First-principles data

LDA gives ordered Si0.5Ge0.5 (No. 156) a V/N of 20.7 Å^3/atom.
PBEsol gives CoCu3 (R-3m) (-4.5% biaxial strain in the (11-20) plane) a V/N of 10.6 Å^3/atom.
RPBE predicts that rutile MgF2 has a calculated energy band gap of 6.60 eV. In experiments on it, the optical gap is 11.8 eV (single crystal, approximate one-photon absorption edge).
GW (G0W0 from PBE) gives zinc-blende CdS (1 GPa) a calculated energy band gap of 1.97 eV. Measurements on CdS (sphalerite, F-43m) at ambient pressure find a band gap of 2.42 eV (298 K).